{"formula": "CaIn2La", "sg": "Fm-3m", "xc": "r²SCAN", "states at the Fermi level per eV per atom of its element (Ca 3d)": 0.43, "states at the Fermi level per eV per atom of its element (La 5d)": 0.70, "states at the Fermi level per eV per atom of its element (La 4f)": 0.15, "states at the Fermi level per eV per atom of its element (In 5s)": 0.044, "states at the Fermi level per eV per atom of its element (In 5p)": 0.47}
{"formula": "HfLaNO2", "sg": "I2_12_12_1", "xc": "r²SCAN", "electron mass (along b) [m_e]": 0.40, "electron mass (along a) [m_e]": 0.76, "electron mass (along c) [m_e]": 2.4}
{"formula": "Ag2Ga2S3Te", "sg": "C2", "xc": "r²SCAN", "electron effective mass [electron masses]": 0.17}
{"formula": "Pt4Rh4Ru", "sg": "I4/mmm", "case": "99Ru Mössbauer spectrum", "xc": "r²SCAN", "isomer shift against Ru metal (Ru) [mm/s]": -0.15, "quadrupole coupling (Ru) [mm/s]": 0.06, "field gradient Vzz (Ru) [×10²¹ V/m²]": 0.73, "field gradient's asymmetry (Ru)": 0.00}
{"formula": "C24H24MnN6O8S2", "sg": "P-1", "xc": "r2SCAN+rVV10", "energy above hull [meV/atom]": 235, "cohesive energy [eV/atom]": 4.94, "density [g/cm³]": 1.80}
{"formula": "BaCe2CoS5", "sg": "I4/mcm", "xc": "HSE", "calculated band gap [eV]": 2.31}
{"formula": "F6FeSr2", "sg": "P2_1/c", "xc": "r2SCAN+U", "site moments (Fe) [μB]": 3.41}
{"formula": "Au5GePd6", "sg": "Immm", "xc": "r²SCAN", "mean Bader charge (Pd) [e]": 0.00, "mean Bader charge (Au) [e]": -0.13, "mean Bader charge (Ge) [e]": 0.61}
{"formula": "Al4LaPt", "sg": "Cmcm", "xc": "r²SCAN", "width of hyperbolic range [eV]": 0.00, "mean interband ε2 from 800 to 2500 nm": 38}
{"formula": "AcPm2Rb3Se6", "sg": "C2/m", "xc": "r2SCAN+rVV10", "distance to the next valence band [eV]": 0.00}
{"formula": "AlSe5SnSr2", "sg": "Cmc2_1", "xc": "r2SCAN+rVV10", "field gradient Vzz (Al) [×10²¹ V/m²]": -1.10, "field gradient's asymmetry (Al)": 0.67, "quadrupole coupling size (Al) [MHz]": 3.90, "highest NQR line (Al) [MHz]": 1.09, "field gradient Vzz (Sn) [×10²¹ V/m²]": -4.28, "field gradient's asymmetry (Sn)": 0.43}
{"formula": "CaRe3(OH)3S4·3H2O", "sg": "P-3", "xc": "r2SCAN+rVV10", "elastic constant (C11) [GPa]": 60.9, "elastic constant (C12) [GPa]": 26.2, "elastic constant (C13) [GPa]": 33.9, "elastic constant (C33) [GPa]": 88.6, "elastic constant (C44) [GPa]": 22.1, "elastic constant (C14) [GPa]": 5.8}
{"formula": "Al4CaY5", "sg": "P4/mmm", "xc": "r²SCAN", "absorption of a small sphere in water (400 to 700 nm) [μm²/μm³]": 16, "absorption of a small sphere in water (700 to 1350 nm) [μm²/μm³]": 4.3}
{"formula": "beta-CK2O3", "sg": "C2/c", "xc": "HSE", "calculated least direct gap [eV]": 5.79, "calculated band gap with spin-orbit coupling [eV]": 5.79}
{"formula": "CuNiRhSn", "sg": "F-43m", "xc": "r²SCAN", "mean Bader charge (Ni) [e]": -0.11, "mean Bader charge (Rh) [e]": -0.66, "mean Bader charge (Cu) [e]": 0.13, "mean Bader charge (Sn) [e]": 0.64}
{"formula": "CoMnNiSi", "sg": "F-43m", "xc": "r²SCAN", "log moment slope with log volume": 0.51, "hydrostatic bulk modulus [GPa]": 193}